Q: What does r²SCAN give for an O atom (bonded to 1 In, 1 Ga and 1 Zn; 3.11 Å from the defect) at an O vacancy holding two H (charge +2; as one H on metal and a hydroxyl; the missing O was bonded to 1 In, 1 Ga and 2 Zn; nearest metals Ga at 1.7 Å, Zn at 2.1 Å, Zn at 2.3 Å, In at 2.8 Å and Ga at 3.5 Å) in amorphous In-Ga-Zn oxide (In:Ga:Zn = 1:3:2) (remark: not checked against measurements; a learned potential made the glass; without the cell's charged background, about 0.2 eV higher per unit of positive charge; with the core hole its sign may differ)?
A: The O 1s binding energy shift in the initial-state approximation, relative to the O mean in the pristine film is 0.26 eV and the initial-state O 1s core-level binding energy shift relative to the same atom in the defect-free structure is 0.25 eV.

Q: What does r²SCAN give for an O atom (bonded to 3 In; 2.26 Å from the defect) at an O vacancy holding two H (charge +2; as one H on metal and a hydroxyl; the missing O was bonded to 4 In; nearest metals In at 2.1 Å, In at 2.2 Å, In at 2.3 Å, In at 2.3 Å and In at 3.4 Å) in amorphous phase of In-Ga-Zn-O with 10:1:1 cation stoichiometry (remark: not checked against measurements; a learned potential made the glass; without the cell's charged background, about 0.2 eV higher per unit of positive charge; with the core hole its sign may differ)?
A: The O 1s binding energy shift in the initial-state approximation, relative to the O mean in the pristine film is 0.17 eV and the initial-state O 1s core-level binding energy shift relative to the same atom in the defect-free structure is 0.32 eV.

Q: What does r²SCAN give for an O atom (bonded to 1 In, 1 Ga and 2 Zn; 3.18 Å from the defect) at an O vacancy (charge +2; the missing O was bonded to 1 Ga and 2 Zn; nearest metals Zn at 2.0 Å, Zn at 2.0 Å, Ga at 2.6 Å, Ga at 2.9 Å and In at 3.7 Å) in a-InGaZnO4 (remark: not checked against measurements; a learned potential made the glass; includes a lasting rearrangement of the glass; without the cell's charged background, about 0.2 eV higher per unit of positive charge; with the core hole its sign may differ)?
A: The O 1s binding energy shift in the initial-state approximation, relative to the O mean in the pristine film is 0.55 eV and the initial-state O 1s core-level binding energy shift relative to the same atom in the defect-free structure is 0.10 eV.

Task: estimate the r²SCAN result for an O atom (bonded to 2 In and 2 Zn; 2.55 Å from the defect) at interstitial H (charge -1; as H on metal; nearest metals In at 1.8 Å, Zn at 1.9 Å, In at 2.7 Å, Zn at 2.8 Å and Zn at 3.6 Å) in amorphous phase of In-Ga-Zn-O with 5:1:3 cation stoichiometry (remark: not checked against measurements; a learned potential made the glass; usually not the lowest form at this charge; without the cell's charged background, about 0.2 eV higher per unit of positive charge; with the core hole its sign may differ).
Answer: O 1s binding energy shift in the initial-state approximation, relative to the O mean in the pristine film -0.31 eV and initial-state O 1s core-level binding energy shift relative to the same atom in the defect-free structure -0.12 eV

Task: estimate the r²SCAN result for an O atom (bonded to 4 Ga; 3.23 Å from the defect) at an O vacancy (charge 0; the missing O was bonded to 4 Ga; nearest metals Ga at 1.4 Å, Ga at 2.0 Å, Ga at 2.1 Å, Ga at 2.2 Å and Ga at 3.4 Å) in a-Ga2O3 (remark: not checked against measurements; a learned potential made the glass; with the core hole its sign may differ).
Answer: O 1s binding energy shift in the initial-state approximation, relative to the O mean in the pristine film 0.31 eV and initial-state O 1s core-level binding energy shift relative to the same atom in the defect-free structure 0.00 eV

Q: What does r²SCAN give for an O atom (bonded to 1 In and 3 Zn; 3.61 Å from the defect) (the lower in shift of 2 such) at an O vacancy holding two H (charge +2; as one H on metal and a hydroxyl; the missing O was bonded to 1 In and 3 Zn; nearest metals Zn at 2.0 Å, Zn at 2.3 Å, Zn at 2.4 Å, In at 2.4 Å and Zn at 3.2 Å) in amorphous oxide of In and Zn in the atomic ratio 1:3 (remark: not checked against measurements; a learned potential made the glass; without the cell's charged background, about 0.2 eV higher per unit of positive charge; with the core hole its sign may differ)?
A: The O 1s binding energy shift in the initial-state approximation, relative to the O mean in the pristine film is 0.07 eV and the initial-state O 1s core-level binding energy shift relative to the same atom in the defect-free structure is 0.50 eV.

Q: What does r²SCAN give for an O atom (bonded to 1 Ga and 3 Zn; 3.48 Å from the defect) at interstitial H (charge +1; as a hydroxyl; nearest metals Zn at 2.3 Å, Ga at 2.5 Å, In at 2.7 Å, Zn at 2.8 Å and Ga at 3.0 Å) in amorphous In-Ga-Zn oxide (In:Ga:Zn = 1:2:1) (remark: not checked against measurements; a learned potential made the glass; includes a lasting rearrangement of the glass; without the cell's charged background, about 0.2 eV higher per unit of positive charge; with the core hole its sign may differ)?
A: The O 1s binding energy shift in the initial-state approximation, relative to the O mean in the pristine film is -0.17 eV and the initial-state O 1s core-level binding energy shift relative to the same atom in the defect-free structure is 0.10 eV.

Q: What does r²SCAN give for an O atom (bonded to 4 Zn; 2.91 Å from the defect) at an O vacancy holding one H (charge +1; as H on metal; the missing O was bonded to 2 In and 2 Zn; nearest metals Zn at 1.9 Å, In at 2.1 Å, In at 2.9 Å, Zn at 3.1 Å and Ga at 3.1 Å) in amorphous phase of In-Ga-Zn-O with 3:1:2 cation stoichiometry (remark: not checked against measurements; a learned potential made the glass; without the cell's charged background, about 0.2 eV higher per unit of positive charge; with the core hole its sign may differ)?
A: The O 1s binding energy shift in the initial-state approximation, relative to the O mean in the pristine film is -0.14 eV and the initial-state O 1s core-level binding energy shift relative to the same atom in the defect-free structure is -0.11 eV.

Task: estimate the r²SCAN result for an O atom (bonded to 3 In; 3.35 Å from the defect) at an O vacancy holding one H (charge -1; as H on metal; the missing O was bonded to 3 In and 1 Ga; nearest metals Ga at 1.6 Å, In at 2.3 Å, In at 2.6 Å, In at 3.0 Å and In at 3.6 Å) in amorphous oxide of In and Ga in the atomic ratio 3:1 (remark: not checked against measurements; a learned potential made the glass; it may ionize in a larger cell; metals trap two of the electrons, and in HSE06 such forms are almost never as stable as charge +1; without the cell's charged background, about 0.2 eV higher per unit of positive charge; with the core hole its sign may differ).
Answer: O 1s binding energy shift in the initial-state approximation, relative to the O mean in the pristine film -0.21 eV and initial-state O 1s core-level binding energy shift relative to the same atom in the defect-free structure -0.09 eV

Task: estimate the r²SCAN result for an O atom (bonded to 2 In and 1 Ga; 2.67 Å from the defect) at interstitial H (charge -1; as a hydroxyl; nearest metals In at 2.4 Å, Ga at 2.5 Å, In at 2.5 Å, In at 2.7 Å and Ga at 3.0 Å) in amorphous oxide of In and Ga in the atomic ratio 1:1 (remark: not checked against measurements; a learned potential made the glass; metals trap two of the electrons, and in HSE06 such forms are almost never as stable as charge +1; includes a lasting rearrangement of the glass; without the cell's charged background, about 0.2 eV higher per unit of positive charge; with the core hole its sign may differ).
Answer: O 1s binding energy shift in the initial-state approximation, relative to the O mean in the pristine film -0.63 eV and initial-state O 1s core-level binding energy shift relative to the same atom in the defect-free structure -0.26 eV

Task: estimate the r²SCAN result for an O atom (bonded to 3 In and 1 Zn; 2.82 Å from the defect) at an O vacancy holding two H (charge 0; as two H on metals; the missing O was bonded to 1 In, 1 Ga and 2 Zn; nearest metals In at 1.9 Å, Ga at 2.0 Å, Zn at 2.1 Å, Zn at 2.2 Å and Zn at 3.6 Å) in amorphous phase of In-Ga-Zn-O with 2:1:1 cation stoichiometry (remark: not checked against measurements; a learned potential made the glass; with the core hole its sign may differ).
Answer: O 1s binding energy shift in the initial-state approximation, relative to the O mean in the pristine film -0.04 eV and initial-state O 1s core-level binding energy shift relative to the same atom in the defect-free structure -0.12 eV

Q: What does r²SCAN give for an O atom (bonded to 2 In and 1 Ga; 1.91 Å from the defect) at interstitial H (charge +1; as a hydroxyl; nearest metals In at 2.6 Å, Ga at 2.6 Å, In at 2.7 Å, Ga at 2.7 Å and Ga at 3.0 Å) in amorphous In-Ga-Zn oxide (In:Ga:Zn = 2:2:1) (remark: not checked against measurements; a learned potential made the glass; without the cell's charged background, about 0.2 eV higher per unit of positive charge; with the core hole its sign may differ)?
A: The O 1s binding energy shift in the initial-state approximation, relative to the O mean in the pristine film is 0.27 eV and the initial-state O 1s core-level binding energy shift relative to the same atom in the defect-free structure is 0.50 eV.

Q: What does r²SCAN give for an O atom (bonded to 1 Ga and 2 Zn; 2.81 Å from the defect) at an O vacancy holding one H (charge -1; as H on metal; the missing O was bonded to 1 In, 1 Ga and 2 Zn; nearest metals Zn at 2.0 Å, Ga at 2.0 Å, In at 2.1 Å, Zn at 2.3 Å and Zn at 3.4 Å) in amorphous In-Ga-Zn oxide (In:Ga:Zn = 1:1:2) (remark: not checked against measurements; a learned potential made the glass; it may ionize in a larger cell; metals trap two of the electrons, and in HSE06 such forms are almost never as stable as charge +1; without the cell's charged background, about 0.2 eV higher per unit of positive charge; with the core hole its sign may differ)?
A: The O 1s binding energy shift in the initial-state approximation, relative to the O mean in the pristine film is -0.21 eV and the initial-state O 1s core-level binding energy shift relative to the same atom in the defect-free structure is 0.14 eV.

Q: What does r²SCAN give for an O atom (neighbours Zn at 2.00 Å (which has 4 O), In at 2.06 Å (4 O), In at 2.18 Å (6 O), In at 2.33 Å (6 O); 3.22 Å from the defect) at an O vacancy (charge 0; the missing O was bonded to 3 In and 1 Zn; nearest metals In at 1.8 Å, Zn at 2.4 Å, In at 2.6 Å, In at 2.7 Å and In at 3.0 Å) in amorphous oxide of In and Zn in the atomic ratio 5:1 (remark: not checked against measurements; a learned potential made the glass; it may ionize in a larger cell; with the core hole its sign may differ)?
A: The O 1s binding energy shift in the initial-state approximation, relative to the O mean in the pristine film is 0.64 eV and the initial-state O 1s core-level binding energy shift relative to the same atom in the defect-free structure is 0.50 eV.

Task: estimate the r²SCAN result for an O atom (bonded to 3 In; 2.83 Å from the defect) at an O vacancy holding one H (charge +1; as H on metal; the missing O was bonded to 2 In, 1 Ga and 1 Zn; nearest metals Ga at 1.9 Å, In at 2.4 Å, In at 2.5 Å, Zn at 2.6 Å and In at 3.4 Å) in amorphous phase of In-Ga-Zn-O with 3:1:1 cation stoichiometry (remark: not checked against measurements; a learned potential made the glass; without the cell's charged background, about 0.2 eV higher per unit of positive charge; with the core hole its sign may differ).
Answer: O 1s binding energy shift in the initial-state approximation, relative to the O mean in the pristine film -0.16 eV and initial-state O 1s core-level binding energy shift relative to the same atom in the defect-free structure 0.33 eV

Task: estimate the r²SCAN result for an O atom (bonded to 3 In; 3.05 Å from the defect) at an O vacancy holding one H (charge +1; as H on metal; the missing O was bonded to 2 In and 1 Zn; nearest metals In at 2.0 Å, Zn at 2.1 Å, In at 2.1 Å, Ga at 3.5 Å and In at 3.5 Å) in amorphous phase of In-Ga-Zn-O with 4:2:3 cation stoichiometry (remark: not checked against measurements; a learned potential made the glass; without the cell's charged background, about 0.2 eV higher per unit of positive charge; with the core hole its sign may differ).
Answer: O 1s binding energy shift in the initial-state approximation, relative to the O mean in the pristine film 0.33 eV and initial-state O 1s core-level binding energy shift relative to the same atom in the defect-free structure 0.18 eV

Task: estimate the r²SCAN result for an O atom (bonded to 1 In and 3 Ga; 3.58 Å from the defect) at an O vacancy (charge 0; the missing O was bonded to 1 In and 2 Ga; nearest metals Ga at 1.6 Å, Ga at 1.7 Å, In at 2.2 Å, In at 3.3 Å and Ga at 3.5 Å) in amorphous In-Ga oxide (In:Ga = 1:2) (remark: not checked against measurements; a learned potential made the glass; with the core hole its sign may differ).
Answer: O 1s binding energy shift in the initial-state approximation, relative to the O mean in the pristine film -0.18 eV and initial-state O 1s core-level binding energy shift relative to the same atom in the defect-free structure -0.04 eV

Task: estimate the r²SCAN result for an O atom (bonded to 2 Ga and 1 Zn; 3.54 Å from the defect) at interstitial H (charge -1; as a hydroxyl; nearest metals Ga at 2.3 Å, Zn at 2.4 Å, Ga at 2.7 Å, Ga at 2.8 Å and Zn at 2.9 Å) in amorphous oxide of Ga and Zn in the atomic ratio 1:2 (remark: not checked against measurements; a learned potential made the glass; metals trap two of the electrons, and in HSE06 such forms are almost never as stable as charge +1; without the cell's charged background, about 0.2 eV higher per unit of positive charge; with the core hole its sign may differ).
Answer: O 1s binding energy shift in the initial-state approximation, relative to the O mean in the pristine film 0.22 eV and initial-state O 1s core-level binding energy shift relative to the same atom in the defect-free structure 0.23 eV